Compound; Space group; Case; Functional; Remark; Energy per atom referenced to the P-6m2-ordered phase with 12% unlike pairs [meV per atom]
TiMoN2; P3m1; -; GGA-PBEsol; doubtful: it includes the strain energy of another functional's geometry; 0.667
NbMo3N4; P-6m2; P-6m2 order with 6% unlike pairs; GGA-PBEsol; doubtful: it includes the strain energy of another functional's geometry; 0.160